{"compound": "PbRh2SiY2", "space_group": "Imma", "method": "r2SCAN+SOC", "volume per atom [Å³/atom]": 21}
{"compound": "MgPSb3Si2Zn", "space_group": "P1", "method": "DFT (PBEsol)", "volume per atom [Å³/atom]": 26}
{"compound": "Cd4SeTe3", "space_group": "Amm2", "method": "DFT (r2SCAN)", "volume per atom [Å³/atom]": 34}
{"compound": "YC", "space_group": "R-3m", "method": "hybrid DFT (HSE06)", "volume per atom [Å³/atom]": 16}